Calculated properties

Crystal, Space group, Method, Remark, Bulk modulus K [GPa]
PdWP₂, P6₃/mmc, HSE06, -, 199
Cd₂Hg₂SeTe₃, Pmm2, PBEsol, -, 44
TiRh₂Al₃, P4/mmm, HSE06, -, 169
Zr₄SnPN₂, P-6m2, MACE-MPA-0 (machine-learned potential), -, 168
BaAs₂P, C2/m, PBEsol, -, 43
Mg₂CdZnTe₄, Cm, BEEF-vdW, -, 34
Be₅Ti, P6/mmm, optPBE-vdW, -, 124
TaB4, P63/mmc, SevenNet-l3i5 (machine-learned potential), -, 279
Zr3TiPd2, Amm2, PET-OMat-S (machine-learned potential), -, 118
Nb₂WAl, Fm-3m, PET-OMAD-S (machine-learned potential), doubtful: the cell is unstable against strain in DFT, 176
SrCaAu2, Amm2, PBEsol, -, 48
W₂Au₃Zn, P4/mmm, PBEsol, -, 213
Mg₂SiTe₂Se₂, Fmm2, vdW-DF, -, 24
P₂S, P2₁/m, rev-vdW-DF2, -, 32
V3Cr4W5, Imm2, SevenNet-0 (machine-learned potential), -, 291
BaPdGeSi₂, I4mm, HSE06, -, 79
SrPtSn₂Si, I4mm, PET-OMat-S (machine-learned potential), -, 68
Si7C5, P31m, r2SCAN, -, 189
Al5N2As3, I-4m2, PBEsol, -, 107
Y4HfRu, P4/mmm, HSE06, -, 54
CaCu₂P₂, P-3m1, PBEsol, -, 90
Cs3RbH4Se4, P1, r2SCAN, -, 10
SrAg₂Ga, R-3m, HISS, -, 42
Ga₄PAsSb₂, R3m, PBEsol, -, 61